DFT results

[PET-MAD-S 1.6 (machine-learned potential)] K3ScF2Cl4 (I4/mmm): enthalpy of formation = -2.63 eV atom⁻¹
[r2SCAN] SnGeTe2 (P4/mmm): volume = 29.6 A^3/atom